DFT results

Calculations on monoclinic ordered Cd<sub>0.25</sub>Hg<sub>0.75</sub>Te<sub>0.5</sub>Se<sub>0.5</sub> (space group C2, No. 5) with DFT (LDA) (remark: doubtful: it includes the strain energy of another functional's geometry) yield an enthalpy of mixing ΔH<sub>mix</sub> from the I-42m end members CdHg<sub>3</sub>Se<sub>4</sub> and CdHg<sub>3</sub>Te<sub>4</sub> of 5.791 meV/atom.